Formula	Symmetry	System	Theory	Remark	Electron affinity χ [eV]
ordered GaTe0.5S0.5	-	sheet	HSE06@PBE	doubtful	3.86
Bi2Sb2Te5Se	-	sheet	PBE+D3(BJ)	doubtful	4.24
rhombohedral InGaO3	R-3, no. 148	(0001) surface, film 14.1 angstroms in thickness	PBE+D4	-	4.35
AlCl3	-	sheet	PBEsol	-	2.30
CrTaO4	I41md	(110) surface, 9.3 Å film	HSE06	-	4.50
Sb2SeTe2	-	neutral Te antisite on the Se site (Te_Se) in a sheet, 35-atom supercell	HSE06	doubtful	4.42
rhombohedral HgPbS2	R3m, no. 160	(11-20) surface, film 4.1 angstroms in thickness	r²SCAN	-	3.23
monoclinic Sb4AsTe4Br	Cm, no. 8	sheet, layer count 2	PBE+D3(BJ)	doubtful	4.86
trigonal InGaAsSb	P3m1, no. 156	(11-20) surface, film 4.3 angstroms in thickness	HSE06	-	3.45
c-Si	-	(111) surface, H-terminated 6.3 Å slab	PBE	-	3.51
orthorhombic Zn4CdSSe4	Imm2, no. 44	(100) surface, film 6.1 angstroms in thickness	PBE+D3	-	3.72
TiGe2O6	C2/c	(001) surface, 7.9 Å film	HSE06	-	7.17